Simulation summary

With MACE-MPA-0 (machine-learned potential), we obtain for AgCoSn₂ (Pmn2₁, no. 31) a ΔH_f of 0.09 eV per atom.

Calculations on CoNiSi₆Ti (P3m1, no. 156) with r²SCAN (remark: doubtful: it includes the strain energy of another functional's geometry) yield a ΔH_f of -0.37 eV per atom.

Calculations on As₃GaIn₂ (P3m1, no. 156) with PET-OMat-S+D3(BJ) (machine-learned potential) yield a ΔH_f of -0.18 eV per atom.

With SevenNet-l3i5 (machine-learned potential), we obtain for CaO₆SrTi₂ (P4/mmm, no. 123) a ΔH_f of -3.11 eV per atom.